First-principles data

With r²SCAN+rVV10, we obtain for a nanosheet of Ge2Sc2Se5 [P-3m1] (2 layers) a CBM depth below vacuum of 4.92 eV.
With vdW-DF-C09, we obtain for the (100) face of BaSrHf2O6 [I-42m] (8.8 Å film) a CBM depth below vacuum of 2.10 eV.
Calculations on a nanosheet of 2H-WTe2 (2 layers) with DFT (LDA) yield a CBM depth below vacuum of 3.89 eV.
Calculations on the (0001) face of alpha-quartz-type BeF2 (8.8 Å film) with HSE06@PBE yield a CBM depth below vacuum of 2.10 eV.
Calculations on the (010) surface of SnGeN2 [Ima2] (3.8 Å film) with DFT-r2SCAN yield a CBM depth below vacuum of 3.95 eV.
With WC, we obtain for Sb substituting for P in a sheet of P (5.56% Sb) (remark: doubtful) a CBM depth below vacuum of 4.37 eV.
With DFT-HSE06, we obtain for the (11-20) face of PbCdSSe [R3m] (10.4 Å film) a CBM depth below vacuum of 3.33 eV.
Calculations on a nanosheet of ScBiSb2Se6 with DFT-PBEsol (remark: doubtful) yield a CBM depth below vacuum of 5.03 eV.